First-principles data

Task: estimate the r2SCAN+U (U by linear response) result for monoclinic strontium copper cobalt fluoride SrCuCoF7 (C2/c) (element: Cu).
Answer: DFT+U electronic band gap (r2SCAN functional, own Hubbard U, V omitted) 2.61 eV